Simulation summary

| formula | space group | system | functional | result |
|---|---|---|---|---|
| Sr₂PbSb₂ | Cmc2₁ | - | PBEsol | shear modulus (Hill average) 13.57 GPa; Young's modulus (Hill average) 35.68 GPa; Poisson's ratio (Hill average) 0.315; longitudinal speed of sound in a polycrystal 2.876 km/s; transverse speed of sound in a polycrystal 1.495 km/s |
| Sn₂BiInSe₂S₃ | Cm | - | PBEsol | mean distance from the In site to its 6 nearest neighbours 2.734 Å |
| HfTa2TiO8 | P2/m | at 2.5 GPa | PBEsol | calculated band gap 0.00 eV |
| Fe2CoPt3 | Cmmm | - | EAM (force field) | shear modulus (Hill average) 59.58 GPa; Young's modulus (Hill average) 163.9 GPa; Poisson's ratio (Hill average) 0.376; longitudinal speed of sound in a polycrystal 4.286 km/s; transverse speed of sound in a polycrystal 1.913 km/s; elastic Debye temperature 274.3 K |